Simulation summary

Mg2TeSe (R3m, no. 160), Au at the Mg position by the study of a defect (r2SCAN+rVV10, against HSE06's band edges, with one trapped carrier's self-interaction removed) → E_f(defect) at E_F = (E_V + E_C)/2 for the most favorable chemical potentials 1.06 eV